Computed values

Q: What does r²SCAN give for NiFe2GaTe2 (P63/mmc)?
A: The D_calc is 6.74 g/cm³, the energy above the convex hull of competing phases is 46 meV atom⁻¹, the cohesive energy per atom is 3.75 eV per atom and the density of states at the Fermi energy is 0.43 per eV per atom.

Q: What does Boltzmann equation in PET-MAD, on a structure that the potential relaxed and DFT didn't give for CdPbP8 (P4/nmm) (temperature: 300)?
A: The off-diagonal fraction κOD/κL at 300 K (phonon Boltzmann transport, MLFF) is 5.93 %, the fraction of the scattering of heat-carrying phonons arising from four-phonon (4ph) processes at 300 K in a Boltzmann transport calculation with a machine learning interatomic potential (MLIP) is 9.2 %, the thermal-conductivity-weighted median phonon mean free path at 300 K from the BTE with a machine-learning interatomic potential is 11.1 nm, the κL along a at 300 K (MLIP, BTE) is 2.69 W m-1 K-1, the κL along b at 300 K (BTE, MLIP) is 2.69 W m-1 K-1 and the MLIP-based BTE lattice thermal conductivity along c at 300 K is 0.79 W m-1 K-1.

Q: What does HSE06 give for Li3Nb3MoRu4Ge4 (Cm)?
A: The formation energy from the elements is -0.5 eV per atom.

Task: estimate the r²SCAN, from the optical spectrum result for In2Bi3 (I-43d).
Answer: conduction-electron plasma energy 2.76 eV

Q: What does r²SCAN give for SnGeSi4 (P2/m)?
A: The incompressibility is 78 GPa.

Q: What does r²SCAN give for Ag6MoSiO8 (I41/amd)?
A: The D_calc is 6.56 g/cm³, the energy above the convex hull of competing phases is 19 meV atom⁻¹ and the cohesive energy per atom is 4.32 eV per atom.

Task: estimate the r²SCAN+rVV10 result for InSnSiAs (R3m).
Answer: shear modulus 35 GPa and elastic modulus (E) 87 GPa

Q: What does r²SCAN+rVV10 give for Fe2HfGe (210) (Fm-3m) (without spin polarization)?
A: The specific surface energy is 3.1 J m-2.

Q: What does r²SCAN, for the best-conducting or the mean polarisation give for Hf24N23 (P31m) (wavelength: 633, thickness: 10) (remark: above a zero of ε1 at 3.51 eV that is too damped to count)?
A: The lowest plasmon energy for the most conductive or the average polarisation is 18.72 eV.

Q: What does r²SCAN give for LaAgCd10 (I41/amd)?
A: The wavenumber of the softest optical phonon is 16 1/cm, the maximum phonon frequency ω_max at the Gamma point (no NAC) is 165 1/cm and the vibrational frequency of lanthanum moving in phase with its own copies is 70 1/cm.

Q: What does HSE06 give for ordered Mg0.5Zn0.5S (Pmc21)?
A: The calculated band gap is 3.8 eV.

Task: estimate the r²SCAN result for the (114) surface of TaMo3 (Imma).
Answer: E_vac − EF 4.5 eV

Q: What does r²SCAN give for SrAuO2 (C2/m)?
A: The dE_g/dT near 300 K (fixed lattice, r2SCAN phonons) is -0.689 meV/K.

Q: What does r²SCAN+U with independent particles and r²SCAN+U's gap give for FeMoO4 (P-1) (gap: own, wavelength: 633, thickness: 200)?
A: The variation of the optical absorption onset with polarisation is 0.26 eV, the optical absorption coefficient α at 633 nm is 6.84 per μm, the theoretical maximum solar cell efficiency for a film 200 nm thick is 24.1 % and the independent-particle electronic dielectric constant is 6.81.

Task: estimate the r²SCAN result for Cu2MgTiS4 (I-4).
Answer: formation energy from the elements -1.1 eV per atom

Task: estimate the r²SCAN result for YSiS (P4/nmm).
Answer: CIELAB a* − b* -30

Task: estimate the r²SCAN result for Ti6Be2BC6 (R-3m).
Answer: intrinsic resistivity at 300 K 19 μΩ-cm

Q: What does r²SCAN give for Ti4CN3 (R-3m)?
A: The D_calc is 5.29 g/cm³, the energy above the convex hull of competing phases is 11 meV atom⁻¹, the cohesive energy per atom is 6.81 eV per atom and the density of states at the Fermi energy is 0.35 per eV per atom.

Q: What does CCSD(T) on pairs of molecules (with Hartree-Fock, MP2 and D4 for the rest) give for carbon ditelluride (Cmce)?
A: The lattice energy at the CCSD(T) level is 96.6 kJ/mol.

Q: What does r²SCAN give for ordered ScCd0.5Zn0.5 (Fm-3m) (spin-orbit: if heavy)?
A: The line resistivity at 8 nm linewidth and 300 K (square cross-section, r2SCAN with any spin-orbit coupling correction) is 29.9 μΩ-cm.

Task: estimate the GGA-PBEsol result for TaMn (Pm-3m).
Answer: formation energy from the elements -0.2 eV per atom

Task: estimate the r²SCAN result for copper germanide (112) (I4/mmm).
Answer: specific surface energy 1.0 J m-2

Task: estimate the r²SCAN+rVV10, without spin-orbit coupling, over all directions result for ZnSnO2 (Cmc21).
Answer: effective mass of electrons 0.49 m0

Q: What does r²SCAN give for Fe3Ni3B2 (110) (P21)?
A: The specific surface energy is 2.4 J m-2.